Calculated properties

r²SCAN+rVV10 gives the short-circuited Au/BaTiO3/Au heterostructure (tetragonal P4mm film, all layers (001)-oriented) (16 cation planes thick, ending in TiO2 below and BaO above, fcc Au strained to fit the film, abrupt single-domain model, polarized toward the top interface, planes counted from the interface that the polarization points away from) (remark: not checked against measurements) an out-of-plane polar cation-anion offset in cation plane 13 of 0.14 Å, an out-of-plane polar cation-anion offset in cation plane 14 of 0.14 Å, an out-of-plane polar cation-anion offset in cation plane 15 of 0.13 Å and an out-of-plane polar cation-anion offset in cation plane 16 of 0.16 Å.

r²SCAN+rVV10 predicts that the short-circuited Cr/BaTiO3/Cr heterostructure (tetragonal P4mm film, all layers (001)-oriented) (17 cation planes thick, ending in TiO2, bcc Cr strained to fit the film, abrupt single-domain model, planes counted from the interface that the polarization points away from) (remark: not checked against measurements) has an out-of-plane polar cation-anion offset in cation plane 13 of 0.10 Å, an out-of-plane polar cation-anion offset in cation plane 14 of 0.08 Å, an out-of-plane polar cation-anion offset in cation plane 15 of 0.09 Å, an out-of-plane polar cation-anion offset in cation plane 16 of 0.07 Å and an out-of-plane polar cation-anion offset in cation plane 17 of 0.06 Å.

r²SCAN+rVV10 predicts that the short-circuited Pt/PbTiO3/Pt heterostructure (tetragonal P4mm film, all layers (001)-oriented) (17 cation planes thick, ending in PbO, fcc Pt strained to fit the film, abrupt single-domain model, with Ca in place of all the outermost cations at its top interface, polarized toward the top interface, planes counted from the interface that the polarization points away from) (remark: not checked against measurements) has an out-of-plane polar cation-anion offset in cation plane 13 of 0.26 Å, an out-of-plane polar cation-anion offset in cation plane 14 of 0.21 Å, an out-of-plane polar cation-anion offset in cation plane 15 of 0.25 Å, an out-of-plane polar cation-anion offset in cation plane 16 of 0.18 Å and an out-of-plane polar cation-anion offset in cation plane 17 of -0.01 Å.

r²SCAN+rVV10 predicts that a (001)-oriented SrRuO3/P4mm-PbTiO3/SrRuO3 heterostructure with SrO-terminated electrodes under short-circuit boundary conditions (17 cation planes thick, ending in TiO2, cubic perovskite SrRuO3 strained to fit the film, abrupt single-domain model, with Sn in place of all the outermost cations at its top interface, polarized away from the top interface, planes counted from the interface that the polarization points away from) (remark: not checked against measurements) has an out-of-plane polar cation-anion offset in cation plane 13 of 0.21 Å, an out-of-plane polar cation-anion offset in cation plane 14 of 0.25 Å, an out-of-plane polar cation-anion offset in cation plane 15 of 0.20 Å, an out-of-plane polar cation-anion offset in cation plane 16 of 0.25 Å and an out-of-plane polar cation-anion offset in cation plane 17 of 0.16 Å.